Compound; Case; Theory; Remark; Mo 3d5/2 BE (vs. EF, one-point calibration to experiment) [eV]; ΔBE(Mo 3d5/2) vs. the substrate peak [eV]
Mo(110)-(2×1) with 0.5 ML of O in threefold hollow sites; "surface Mo atom (bonded to O and 10 Mo, and to Cl of the adsorbate; 1.1 Å below the adsorbate-free surface's top heavy atom; one of 4 alike) beside reacted WCl5 (split into Cl4W (on Mo and O) and Cl (on Mo)), surface coverage 0.89 nm⁻²"; RPBE ΔSCF on r2SCAN+rVV10 geometries; "its lab check passed, but had no case like this; other products may be lower"; 228.04; 0.15